Co5NiCu4 (P3m1), Co-site Ir (Ir_Co) (site 1 of 5), 20% Ir doping by DFT (PBEsol) => DOS within ~0.4 eV of EF 0.916 states/eV per atom, spin polarization near the Fermi level -46.45 %, total spin magnetic moment of the cell 6.792 Bohr magnetons, maximum spin magnetic moment on a single atom 1.626 Bohr magnetons
Nb2PtSi2 (P4/mbm), Pt-site Co (Co_Pt), substituted fraction x = 1/6 by DFT (r2SCAN) => substitution energy 0.9 eV